Within DFT (r2SCAN), ClIO4Rb2 (C2/m) is found to have a volume per atom of 21.1 Å3/atom.
Within DFT (PBEsol), a (0001) slab of BaSn3 (P6_3/mmc) (10.8 Å film) is found to have a γ_surf of 0.42 J/m^2.